With harmonic transition-state theory on RPBE//rev-vdW-DF2, we obtain for WO2Cl2(ads) → WO2Cl(ads) + Cl(ads) on WSi2(112) (tetragonal, Si termination, O precoverage 12.1 nm⁻²) (1.24 nm² cell) (remark: the surface itself rearranges; the layer rearranges into a higher form than its reference, and a lower one may exist; an adsorbed state may be short-lived; it may split as it lands; the saddle has no imaginary mode on a rigid slab; may include a further rebuilding of the surface; may be too fast, as any rise to the separated fragments isn't counted; the reactant is unbound in this method, so this means little) a log10 of the forward rate constant in s⁻¹ (200 °C) of -1.7, a log10 of the forward rate constant in s⁻¹ (300 °C) of 0.8 and a log10 of the forward rate constant in s⁻¹ (400 °C) of 2.4.

Calculations on Ir–acac bond cleavage in Ir(acac)2 adsorbed on Ir(100) yielding surface-bound Ir(acac) and acac fragments (acac: acetylacetonate) with harmonic transition-state theory on rev-vdW-DF2 (remark: this method missed its lab check on barriers; the barrier may be far too high, as the path may not begin at the reactant's lowest pose) yield a log10 of the forward rate constant in s⁻¹ (200 °C) of 4.5, a log10 of the forward rate constant in s⁻¹ (300 °C) of 6.0, a log10 of the forward rate constant in s⁻¹ (400 °C) of 7.0 and a log10 of the backward rate constant in s⁻¹ (300 °C, per site at unit coverages) of 3.4.

With harmonic transition-state theory on optB88-vdW//rev-vdW-DF2, we obtain for the reaction Pt(CO)* → Pt* + CO* on Si-terminated PtSi(011) (axes b < a < c) precovered with 12.7 Pt per nm² (1.58 nm² cell) (remark: the same calculation in rev-vdW-DF2 missed its lab check on clean surfaces' barriers; the surface itself rearranges; the layer rearranges into a lower form than its reference; the layer has a lower arrangement that the search missed; the barrier may be too high, as the path starts above the reactants' lowest state; counts from the reactant's rearranged layer; the top may be too high, as its layer is in a higher form than the reactant's; the layer is metastable) a log10 of the forward rate constant in s⁻¹ (200 °C) of 3.3, a log10 of the forward rate constant in s⁻¹ (300 °C) of 4.8 and a log10 of the forward rate constant in s⁻¹ (400 °C) of 6.0.

Calculations on the reaction CH3OH* → CH3O* + H* on Ru(0001) precovered with 2.9 PF3 per nm² (1.02 nm² cell) with harmonic transition-state theory on rev-vdW-DF2 (remark: this method missed its lab check on clean surfaces' barriers) yield a log10 of the forward rate constant in s⁻¹ (200 °C) of 5.5, a log10 of the forward rate constant in s⁻¹ (300 °C) of 6.8, a log10 of the forward rate constant in s⁻¹ (400 °C) of 7.7 and a log10 of the backward rate constant in s⁻¹ (300 °C, per site at unit coverages) of 1.8.